A neutral vacant O site (VO) in Ba2CrNbO6 (Fm-3m, #225) (40-atom simulation cell, with respect to the elemental phases) was studied in r2SCAN+rVV10 (remark: not the ground state), where its formation energy equals 6.07 eV.
Within r2SCAN+rVV10, Ni2PtF8(100) surface (C2/m, #12) (slab thickness = 9.2 Å) (remark: not the ground state) is found to have a largest spin moment on one atom of 1.748 μB.
Within DFT (PBEsol), a neutral vacant Br site (VBr) in CsSrBr3 (R-3, #148) (periodic cell with 30 atoms) is found to have a computed widest gap near the Fermi level of 3.533 eV and a computed gap between filled and empty levels of 0.174 eV.
Within hybrid DFT (HSE06), FeGa3 (P42/mnm, #136) is found to have a computed widest gap near the Fermi level of 0.964 eV and a computed gap between filled and empty levels of 0.964 eV.
Within DFT (PBEsol), As substituting for Sb (AsSb) in Mg3Pd4Sb (R-3m, #166) (sublattice concentration 1/4) is found to have a substitution energy of 0.43 eV.
Within DFT (PBEsol), Pd substituting for Mo in MoP2 (Cmc21) (1 in 12) is found to have a substitution energy of 2.23 eV.
Within DFT (PBEsol), Bi3As5Te6 (Pm, #6) is found to have a volume of 28.2 Å³/atom.
Within DFT (r2SCAN), Pb substituting for In (PbIn) (3-fold site) in In2S (R-3m, #166) (sublattice concentration 1/16) is found to have a density of states within about 0.4 eV of the Fermi level of 0.311 states/eV per atom.
Within hybrid DFT (HSE06), Pb substituting for Sc (PbSc) in Sc2CdSe4 (I41/amd, #141) (sublattice concentration 1/8) is found to have a computed widest gap near the Fermi level of 0.569 eV and a computed gap between filled and empty levels of 0.000 eV.
Within hybrid DFT (HSE06), ordered Mg0.5Hg0.5Te (Pmn21, #31) is found to have a formation energy of -0.65 eV/atom.
Pt6Zn2PbSb3 (Pm, #6) was studied in DFT (r2SCAN), where its bulk modulus equals 124 GPa.
Within vdW-DF-C09, BaSr2Pd2 (Cmc21, #36) is found to have a density of states within about 0.2 eV of the Fermi level of 0.462 states/eV per atom.